| compound | space group | functional | result |
|---|---|---|---|
| Al$_4$Si$_4$C$_7$ | R$\bar{3}$m | r²SCAN | shear modulus 157 GPa; Young's modulus 371 GPa |
| Ag$_2$SnTe$_3$ | P$\bar{3}$m1 | r²SCAN+rVV10 | formation energy -0.12 eV per atom |